Formula, Space group, Case, Functional, Result
half-Heusler TiPtGe, -, -, ωB97X, calculated band gap 5.67 eV
In3GaSe2S2, R3m, at 4.5 GPa, r2SCAN+D3(BJ), volume 23.9 Å³/atom
NbTa2C2, "R-3m, rhombohedral", -, HSE06, calculated band gap 0.00 eV
WPt2Ni, "I-4m2, tetragonal", on the lattice of TaPt2Ni, HSE06, net moment 0.22 μB/atom